DFT results

compound, symmetry, theory, bulk modulus B [GPa]
CdZn3In4Ge4N12, P1, r²SCAN, 161